Computed values

Compound	Space group	Theory	Result
H6MnNa3	R-3, no. 148	DFT-r2SCAN	lowest optical phonon at the zone centre (negative if imaginary) -46.48 cm⁻¹
AlAu2Sr	R-3m, no. 166	DFT-PBEsol	lowest optical phonon at the zone centre (negative if imaginary) 81.07 cm⁻¹; resistivity from phonons at 300 K (in the basal plane) 8.879 μΩ cm; resistivity from phonons at 300 K (along c) 50.76 μΩ cm; electron-phonon coupling constant λ 0.402; electrons' mean free path at 300 K 10.35 nm